Simulation summary

compound  space group  method  result
LaFeGa₃  Pm-3m  r²SCAN  bulk modulus B0 78 GPa
C4H10N4Na2O7  P-1  r²SCAN+rVV10  44 component of the elastic stiffness tensor in Voigt notation 20.0 GPa; 55 component of the elastic stiffness tensor in Voigt notation 7.5 GPa; 66 component of the elastic stiffness tensor in Voigt notation 8.7 GPa; 14 component of the elastic stiffness tensor in Voigt notation 3.1 GPa; 15 component of the elastic stiffness tensor in Voigt notation -1.5 GPa; 16 component of the elastic stiffness tensor in Voigt notation -1.1 GPa